Calculated properties

Formula & Symmetry & Case & Functional & Remark & Formation energy [eV] \\
\hline
LaPdMnGe2 & I-4m2 & neutral Pd-on-La antisite, 25-atom supercell, referenced to the pure elements & r2SCAN meta-GGA & - & 3.86 \\
La7Ir3 & P63mc & neutral Ir self-interstitial, 40-atom supercell, Ir-rich conditions & DFT (PBEsol) & - & -0.33 \\
TiTa2VSi8 & C2 & neutral H interstitial, 36-atom cell, from the pure elements & DFT (PBEsol) & - & 1.15 \\
MgLa2Ni3Sb4 & P-4m2 & neutral missing Sb atom (site 1 of 3), 30-atom supercell, referenced to the pure elements & r2SCAN+rVV10 & - & 1.45 \\
Ti9ZnIn2 & P4/mmm & neutral O in an interstitial position, 24-atom supercell, referenced to the pure elements & SevenNet-0 (machine-learned potential) & - & -4.87 \\
CaCu2Ge & P63/mmc & neutral Cu interstitial, 32-atom cell, from the pure elements & HSE06 hybrid DFT & doubtful: it includes the strain energy of another functional's geometry & 0.35 \\
Ti2WAl & Fm-3m & neutral missing W atom, 32-atom supercell, referenced to the pure elements & r2SCAN meta-GGA & - & 1.20 \\
Mg2FeRh4Ge & P4/mmm & neutral Fe-on-Mg antisite (site 2 of 2), 32-atom supercell, referenced to the pure elements & DFT (PBEsol) & - & 1.07 \\
Hf2Ta3VC6 & P3m1 & neutral missing Ta atom (site 2 of 3), 48-atom supercell, referenced to the pure elements & HSE06 hybrid DFT & doubtful: it includes the strain energy of another functional's geometry & 5.90 \\
Cd2HgZn3S6 & Pm & neutral Hg self-interstitial, 24-atom supercell, referenced to the pure elements & DFT (PBEsol) & - & 2.73 \\
SnGe5SSe5 & Pm & neutral Ge-on-Se antisite (site 3 of 5), 24-atom cell, from the pure elements & PET-OMat-S (machine-learned potential) & - & 1.58 \\
InAl2NAs2 & I-4m2 & neutral missing N atom, 30-atom supercell, referenced to the pure elements & DFT-LDA & doubtful: it includes the strain energy of another functional's geometry & 2.55 \\
Pd3Cu3Sn2 & Pmm2 & neutral missing Pd atom (site 2 of 2), 32-atom supercell, referenced to the pure elements & DFT (PBEsol) & - & 1.14 \\
SnGe11Si4 & P1 & neutral Si vacancy (site 1 of 4), 32-atom cell, from the pure elements & MACE-MPA-0 (machine-learned potential) & - & 2.07 \\
SnSiGe2 & Pm & neutral Sn-on-Ge antisite (next to 3 Ge and 1 Sn), 32-atom supercell, referenced to the pure elements & DFT-LDA & doubtful: it includes the strain energy of another functional's geometry & -0.14 \\
ScAu4 & C2/m & neutral missing Au atom, 30-atom supercell, Sc-rich conditions & HSE06 hybrid DFT & doubtful: it includes the strain energy of another functional's geometry & 0.50 \\
In8Se7S & P3m1 & neutral F in an interstitial position, 48-atom supercell, referenced to the pure elements & HSE06+D3(BJ) & doubtful: it includes the strain energy of another functional's geometry & -2.14 \\
Ta5W5Mo2 & C2/m & neutral missing Ta atom (next to 2 Mo, 6 Ta and 6 W), 36-atom supercell, referenced to the pure elements & r2SCAN+D3(BJ)-ATM & - & 4.56 \\
La3Cu8Zn & P3m1 & neutral La vacancy (next to 12 Cu and 4 La), 36-atom cell, from the pure elements & HSE06 hybrid DFT & doubtful: it includes the strain energy of another functional's geometry & 0.29 \\
Mg14InSn & P4/mmm & neutral missing Mg atom (site 3 of 5), 32-atom supercell, referenced to the pure elements & DFT (PBEsol) & - & 0.66 \\
AgGa3Al & P63mc & neutral missing Ga atom (next to 3 Ag and 9 Ga), 40-atom supercell, referenced to the pure elements & r2SCAN meta-GGA & doubtful & 0.23 \\
Ba3NbFe2O9 & P-3m1 & neutral missing Fe atom, 30-atom supercell, referenced to the pure elements & HSE06 hybrid DFT & doubtful: it includes the strain energy of another functional's geometry & 7.26 \\
W2V2S5Se3 & P3m1 & neutral F in an interstitial position, 36-atom supercell, referenced to the pure elements & r2SCAN meta-GGA & doubtful: it includes the strain energy of another functional's geometry & -1.49 \\
Hf2ZrC3 & C2/m & neutral Zr vacancy, 24-atom cell, from the pure elements & SevenNet-l3i5 (machine-learned potential) & - & 7.99 \\
CdO & Fm-3m & neutral Li interstitial, 32-atom cell, O-rich & MACE-MPA-0 (machine-learned potential) & - & -0.26 \\
Sb4SSeTe4 & R3m & neutral missing Te atom (site 3 of 4), 40-atom supercell, referenced to the pure elements & PET-OMat-S+D3(BJ) (machine-learned potential) & - & 1.77 \\
YZn6Ga2 & P4/mmm & neutral Ga-on-Y antisite, 36-atom supercell, referenced to the pure elements & DFT-LDA & doubtful: it includes the strain energy of another functional's geometry & 3.30 \\
Ga7AlAs2Sb6 & Cm & neutral missing As atom (next to 4 Ga), 32-atom supercell, referenced to the pure elements & HSE06 hybrid DFT & doubtful: it includes the strain energy of another functional's geometry & 3.33 \\
SrAg2InGa & Imm2 & neutral Ag-on-In antisite, 25-atom supercell, referenced to the pure elements & PET-OMat-S (machine-learned potential) & - & 0.33 \\
Sr3GeO5 & P-43m & neutral missing Ge atom, 36-atom supercell, referenced to the pure elements & r2SCAN+D3(BJ)-ATM & - & 10.37 \\
Pb3SnSe2Te2 & R3m & neutral Te-on-Se antisite (next to 6 Pb), 32-atom supercell, referenced to the pure elements & DFT (PBEsol) & - & 0.41 \\
SnSi6 & C2/m & neutral missing Si atom (site 6 of 6), 42-atom supercell, Sn-rich conditions & SCAN & doubtful: it includes the strain energy of another functional's geometry & 2.37 \\